Within HSE06, AgAu₃Cr₂Pt₂ [#69] is found to have a net magnetic moment μ of 1.08 Bohr magnetons per atom.
Within PBEsol, Ru2Co11NiZn2 [I4/mmm] (+1% biaxial strain in the (001) plane) is found to have a net magnetic moment μ of 0.78 Bohr magnetons per atom.
Within WC, Al₈Fe₄Ti [#139] (at 5 GPa) is found to have a net magnetic moment μ of 0.35 Bohr magnetons per atom.
Within MGGAC, C₂CrFeNa₆O₁₄Si₂ [#6] (remark: not the ground state) is found to have a net magnetic moment μ of 0.31 Bohr magnetons per atom.
Within LDA (VWN), In₁₂Mn [#204] (at 3 GPa) is found to have a net magnetic moment μ of 0.24 Bohr magnetons per atom.
Co₅Rh₄ [#139] was studied in r2SCAN, where its net magnetic moment μ equals 1.48 Bohr magnetons per atom.
Co₃GeNi₃Si₅ [#25] was studied in r2SCAN, where its net magnetic moment μ equals 0.14 Bohr magnetons per atom.
Within PBEsol+SOC, B₂Ir₃U [#191] (under uniaxial strain of +1.5% in the [0001] direction, other dimensions fixed) is found to have a net magnetic moment μ of 0.26 Bohr magnetons per atom.